compound	symmetry	method	computed bandgap [eV]
SrMgBiF	No. 129	HSE06	1.35
Rb₂SnI₂Br₂	No. 139	HSE06	1.44